DFT results

Task: estimate the DFT (r2SCAN) result for a neutral native oxygen interstitial in double perovskite Sr2CoNbO6 in #225 (40-atom supercell).
Answer: maximum change in position of a host atom 0.507 Å

Task: estimate the DFT (r2SCAN) result for the (110) surface of PdAg8 in I4/mmm (12.1 Å film).
Answer: electron work function 4.26 eV